Calculated properties

| Formula | Symmetry | Theory | Arithmetic mean of the Voigt and Reuss shear moduli [GPa] | Young's modulus (Voigt–Reuss–Hill average) [GPa] | Poisson's ratio (Hill) | v_L (polycrystal) [km s⁻¹] | S-wave velocity of the polycrystalline material [km s⁻¹] | Debye temperature from elastic constants [K] |
|---|---|---|---|---|---|---|---|---|
| Gd2 Ge2 O7 | C2/m, No. 12 | rigid-ion Morse (force field) | 46.75 | 122.2 | 0.307 | 5.348 | 2.823 | 383.4 |
| Au4Cu | I4/m | EAM (force field) | 17.18 | 50.09 | 0.458 | 3.489 | 0.973 | 132.3 |